Task: estimate the r2SCAN+rVV10 result for a free-standing (101) film of 6 cation layers cut from tetragonal (P42/nmc) HfO2 (indexed on a 3.6 × 3.6 × 5.2 Å cell, bare, doped with 1 Y for Hf and 1 interstitial H per 45 Å² cell, dopants in the second cation layer) (remark: not checked against measurements; the doped film is only metastable).
Answer: solution energy (taking up bixbyite Y2O3 and H2O and giving off monoclinic HfO2) -0.325 eV per Y and doping-induced change in the vacuum level difference (dopant-side surface minus opposite surface) 0.53 eV